Simulation summary

vapor-phase ligand metathesis of GeH4 with SiH2Cl2 giving GeH3Cl and SiH3Cl by PBE0-D3(BJ)//ωB97X-D3(BJ) (remark: not checked against measurements) -> activation enthalpy at 298 K (from separated reactants, singlet path) 170.9 kJ/mol
perovskite-type BaSnO3, (001) film at +1% biaxial strain, space group Fmmm, pseudocubic axes a ≤ b, single domain at 0 K and fixed strain by GGA-PBEsol (remark: not checked against measurements; its symmetry isn't settled; the gap is narrow, which makes responses unsure) -> permittivity between fields of ±1 MV/cm (normal to the film) 20.4, polarization induced by 1 MV/cm (normal to the film) 1.71 μC/cm², energy density stored at 1 MV/cm (normal to the film) 0.86 J/cm³
amorphous MgSiO3, reaction Mg-O + H2O → Mg-OH + H-O of one molecule with one Mg-O bond, at one 1.97 Å bond picked for a low transition state and for a low product, with the attacked Mg bonded to 4 O, and the leaving O to 1 Si and 2 Mg at angles of 91° and 141° to the bond, at the transition state by r2SCAN+rVV10 (remark: a learned potential made the glass; other bonds change too; the attacked bond doesn't fully break; a higher saddle may lie on the way) -> distance from the attacked Mg to the leaving O 2.02 Å, distance from the attacked Mg to the molecule's O 2.04 Å, distance from the molecule's O to the transferred H 1.45 Å, distance from the leaving O to the transferred H 1.09 Å
SiCl3OCH3(a) → CH3O(a) + SiCl3(a) at the Si-terminated NbSi2(10-12) surface by RPBE//rev-vdW-DF2 (remark: DFT didn't follow the whole path; the reactant is unbound in this method, so this means little) -> activation barrier from the adsorbed reactant 0.83 eV
OH-terminated a-SiO2 (rearranged) after substitution of Cl for 0.7 OH per nm², reaction OH(surface) + HCl(g) → Cl(surface) + H2O(g), 1.45 nm² surface cell by rev-vdW-DF2//r2SCAN+rVV10 (remark: not checked against measurements; one patch of a glass that a learned potential made) -> mean reaction energy (from zero up to this coverage) 0.18 eV
Ca and Si co-doped wurtzite AlN (8.33% and 8.33% of cation sites, respectively), ε = +1% (biaxial), (0001) film, Al40Ca4Si4N48 SQS supercell, collective wurtzite-to-wurtzite inversion via the layered-hexagonal geometry by HSE06 on r2SCAN+rVV10 geometries -> computed band gap (at the transition state) 4.25 eV
clean TiN(100) surface, Si atom (in C3H9Si; bonded to 3 C, and to N of the surface) of reacted SiMe3Cl (split into C3H9Si (on N and Ti) and Cl (on Ti)), surface concentration Γ = 0.86 nm⁻² by r2SCAN+rVV10 (remark: other products may be lower) -> shortest bond length Si-C 1.87 Å, longest bond length Si-C 1.89 Å, bond length Si-N (to the surface) 1.76 Å, height above the adsorbate-free surface's top heavy atom 2.0 Å
w-AlN, H interstitial neighboring C substituting for N, minimum-energy configuration at every charge state by r²SCAN (remark: not checked against measurements) -> relaxation volume (charge 0) 4.9 Å³, slope of the formation energy with tensile biaxial strain in the (001) plane (charge 0) -78 meV/%, slope of the formation energy with tensile strain under uniaxial stress along [100] (charge 0, minimum over orientations) -58 meV/%, slope of the formation energy with tensile strain under uniaxial stress along [100] (charge 0, maximum over orientations) -13 meV/%
RhHCl2(ads) → RhCl2(ads) + H(ads) on the Rh(111) surface by rev-vdW-DF2 (remark: this method puts whole depositions too far uphill) -> reaction energy (each species adsorbed separately) -0.14 eV
a-Al2O3 with a surface OH coverage of 7.2 per nm², reaction O-[C2H5]* + MoCl5 → O-MoCl4* + [C2H5]Cl at a full inhibitor layer of iodoethane (bound by EtI + H* → C2H5* + HI; 4.5 per nm²), less one molecule per cell,, surface cell area 1.11 nm², p = 10 Pa by transition-state theory on rev-vdW-DF2//r2SCAN+rVV10 (remark: not checked against measurements; one patch of a glass that a learned potential made; the slab has a lower form; with estimated vibrations) -> log10 of the rate constant of the reaction from the adsorbed state in s⁻¹ (400 °C) 3.1
rhodium cluster (n = 6) on a bare NiAl(110) substrate, prior to any reaction with the substrate by r2SCAN+rVV10 (remark: this method missed its lab check; a larger cell may hold a lower, longer shape) -> energy of the heaped or upright form less the flat-lying form 0.95 eV
(OH + H)/Si(100)-(2×1) (one pair per dimer, all OH on one side of the row), Br atom (bonded to Hf; one of 4 alike) of intact adsorbed HfBr4, surface concentration Γ = 0.85 nm⁻² by HSE06 ΔSCF on r2SCAN+rVV10 geometries (remark: its lab check passed, but had no case like this) -> core-level Br 3d5/2 binding energy (from the vacuum level of the adsorbate-free surface, calibrated to one measured line) 74.08 eV
pyridine adsorbed on a free monolayer of MoS2, with one top S in 16 missing, intact molecule, surface coverage 0.72 nm^-2 by r2SCAN+rVV10 -> net Bader charge on the adsorbate 0.02 e, vacuum level shift on adsorption -0.15 eV
an adlayer of atomic F on Ru(0001), 1.02 nm² cell by rev-vdW-DF2 (remark: a forced packing, past saturation) -> work function (23.6 per nm²) 8.67 eV, mean Bader charge per adsorbate (23.6 per nm²) -0.45 e
gaseous IrMe3⁻, doublet, anion of: trimethyliridium by ωB97X-D3(BJ) -> Hirshfeld charge on the Ir atom -0.06 e, least positive Hirshfeld charge on one methyl ligand -0.36 e, most positive Hirshfeld charge on one methyl ligand -0.23 e, Hirshfeld spin population on the Ir atom 0.82, lowest Hirshfeld spin population on one methyl ligand 0.01, highest Hirshfeld spin population on one methyl ligand 0.08
N(CH3)3* → CH3N(CH2)CH3* + H* on Al/Co-terminated CoAl(110) by harmonic transition-state theory on RPBE//rev-vdW-DF2 -> log10 of the forward rate constant in s⁻¹ (200 °C) 5.2, log10 of the forward rate constant in s⁻¹ (300 °C) 6.5, log10 of the forward rate constant in s⁻¹ (400 °C) 7.4, log10 of the backward rate constant in s⁻¹ (300 °C, per site at unit coverages) 4.6, log10 of the reaction probability per collision from the gas (300 °C) -10.2
cubic InP (space group #216), Ru interstitial, in the lowest-energy configuration along its migration path by HSE (remark: a rival form or path lies close; the same calculation in r2SCAN missed its lab check) -> lowest principal value of the elastic dipole (positive if it expands the crystal) (charge 0) 2.8 eV, middle principal value of the elastic dipole (positive if it expands the crystal) (charge 0) 2.8 eV, highest principal value of the elastic dipole (positive if it expands the crystal) (charge 0) 9.7 eV
free-standing (110) slab of cubic (Fm-3m) ZrO2 with 8 cation layers, pristine surface by r2SCAN+rVV10 (remark: not checked against measurements; the film left that phase as it relaxed, and what it became depends on the search; the k-mesh can miss a band edge) -> ionisation energy (mean of both faces) 5.53 eV, electron affinity (mean of both faces) 1.83 eV, computed band gap (counting any surface states) 3.70 eV
gaseous ScI2⁺, singlet, cation of: scandium diiodide by ωB97X-D3(BJ) -> Hirshfeld charge on the Sc atom 0.90 e, Hirshfeld charge on each I atom 0.05 e
polycrystalline C11b WSi2 interconnect line with no liner, AR = 2 (depth/width), T = 295 K, fully diffuse walls (p = 0), grain size equal to line width by r2SCAN + a Boltzmann-Landauer line model (remark: not checked against measurements; some of the line model's inputs missed their lab checks; the grain boundaries' resistance may depend on the cell; the grain boundaries' resistance may not be converged; another form of a grain boundary would change it) -> total resistivity (8 nm wide trench) 288 μΩ cm, total resistivity (10 nm wide trench) 233 μΩ cm, total resistivity (15 nm wide trench) 159 μΩ cm, total resistivity (20 nm wide trench) 122 μΩ cm, total resistivity (50 nm wide trench) 55.1 μΩ cm
NH2/NH-terminated β-Si3N4(0001) (6.0 NH2 nm⁻², 6.0 NH nm⁻²), reaction N-Ta(NtBu)(NEt2)2* + NH3 → N-Ta(NtBu)(NH2)(NEt2)* + HNEt2 (co-reactant's ligand exchange; following N-H* + Ta(NtBu)(NEt2)3 → N-Ta(NtBu)(NEt2)2* + HNEt2; the grafted Ta is bonded to one NH of the surface), 1.50 nm² surface cell by transition-state theory on RPBE//r2SCAN+rVV10 (remark: r2SCAN+rVV10 missed its lab check on barriers) -> log10 of the rate of crossing the barrier in s⁻¹ (from the gas at 1 Torr, per free site, 100 °C) -12.2, log10 of the rate of crossing the barrier in s⁻¹ (from the gas at 1 Torr, per free site, 200 °C) -9.2, log10 of the rate of crossing the barrier in s⁻¹ (from the gas at 1 Torr, per free site, 300 °C) -7.2, log10 of the rate of crossing the barrier in s⁻¹ (from the gas at 1 Torr, per free site, 400 °C) -5.8
dissociative ionization of gaseous CF3CH2OCF2CHF2 by electron impact to give CHF2CF2OCH2 + CF3⁺ + 2 e⁻, parent molecule: 1,1,2,2-tetrafluoroethyl 2,2,2-trifluoroethyl ether by r2SCAN-D4//ωB97X-D3(BJ) -> thermochemical threshold energy at 0 K 12.85 eV
TiO2 (rutile, P4₂/mnm, clean (110) surface), reaction Ti(CH3COO)* + CH3COOH(g) → Ti(CH3COO)2* + H* (on O) at a top Ti atom (originally bonded to 5 O), 1.15 nm² surface cell by HSE06-D3(BJ)//r2SCAN+rVV10 (remark: not checked against measurements; a state may be metastable; sensitive to the slab's thickness) -> reaction energy of the ligand's uptake -0.71 eV
reaction HCl* + O* → OH* + Cl* on Ru/Si-terminated CsCl-type RuSi(110) by harmonic transition-state theory on RPBE//rev-vdW-DF2 -> log10 of the forward rate constant in s⁻¹ (200 °C, per site at unit coverages) 11.3, log10 of the forward rate constant in s⁻¹ (300 °C, per site at unit coverages) 11.4, log10 of the forward rate constant in s⁻¹ (400 °C, per site at unit coverages) 11.4, log10 of the backward rate constant in s⁻¹ (300 °C, per site at unit coverages) 4.2
polar Pca2₁ ZrO2 with cation-site fractions of 6.25% Sc and 6.25% Ta, 0 GPa, one Zr28Sc2Ta2O64 quasirandom supercell, spatially uniform +P to −P switching, cross-plane oxygen motion through Pbcm by r2SCAN+rVV10 (remark: not checked against measurements) -> switching barrier 126.5 meV per formula unit, energy of the reversed state relative to the start, with the dopants left in place 0.3 meV per formula unit, spontaneous polarization (half the charge switched along c) 67.0 μC/cm²
InGaZnO4 (space group P2/m), interstitial F, with its cations ordered, net spin 1 μB at charge 0 and 0 μB at charge -1 by HISS (remark: this method missed its lab check) -> transition level above valence band (0/-1) 1.43 eV, transition level below conduction band (0/-1) 2.61 eV
amorphous In-Ga-Zn-O (In:Ga:Zn = 3:1:2), Zn atom (bonded to 4 O; 3.92 Å from the defect) at an O vacancy (charge +2; the missing O was bonded to 3 In and 1 Zn; nearest metals Zn at 1.9 Å, In at 2.3 Å, In at 2.4 Å, In at 2.6 Å and In at 3.4 Å) by HSE06 on r2SCAN geometries (remark: such values missed their lab check; a learned potential made the glass; includes a lasting rearrangement of the glass) -> quadrupole coupling C_Q of ⁶⁷Zn -31.9 MHz
LiNbO3 (space group #161), LiNbO3 structure, strained along the (0001) normal, in-plane lattice vectors fixed by r²SCAN (remark: past the first instability in r2SCAN) -> volume change (at 12% tensile strain) 12.0 %, volume change (at 15% tensile strain) 15.0 %, volume change (at 16.5% tensile strain) 16.5 %, volume change (at 18% tensile strain) 18.0 %, volume change (at 21% tensile strain) 21.0 %
asymmetric 52.2° grain boundary (3 -4 0)/(2 -11 10) (Σ75) in fcc Cu by r²SCAN (remark: may depend on the cell's size) -> excess volume per area 0.21 Å, shortest Cu-Cu distance 2.29 Å
amorphous In-Ga-Zn-O (In:Ga:Zn = 1:3:6), O atom (bonded to 1 Ga and 3 Zn; 2.78 Å from the defect) at interstitial H (charge -1; as a hydroxyl; nearest metals Zn at 2.5 Å, Zn at 2.5 Å, Zn at 2.6 Å, Zn at 2.8 Å and Zn at 3.0 Å) by LAK on r2SCAN geometries (remark: such values missed their lab check; a learned potential made the glass; it may ionize in a larger cell; metals trap two of the electrons, and in HSE06 such forms are almost never as stable as charge +1; the sign means little, as η is near 1) -> quadrupole coupling C_Q of ¹⁷O 2.57 MHz
Ge–Ge bond oxidation in Ge(GeH3)2F-GeH3 (a germanium cluster model) by H2O2 in aqueous solution, with 3 extra water molecules treated explicitly, 1 mol L⁻¹ etchant, oxidation via a multistep mechanism by PBE0-D3(BJ)/SMD//B3LYP-D4 (remark: this method missed its lab check; the change with temperature is unreliable; ωB97M-V's barriers for Ge and SiGe are far above those from measured etch rates) -> log10 of the Eyring rate per bond in s⁻¹ (80 °C, 1 mol/L of etchant) -6.9
H interstitial (H_i) near the interface, m-HfO2(001) on a-SiO2, 1.6 Å into the amorphous SiO2 from interface 1, bonded to 1 O at charge +1, bonded to 1 Si at charge -1, Fermi level at the VBM of monoclinic HfO2, against H2 molecules by HSE (remark: one site in one model; includes a wider rearrangement of the stack; the H stays a proton, with its electrons on the stack's own atoms; not checked against measurements) -> formation energy (charge 0) 1.38 eV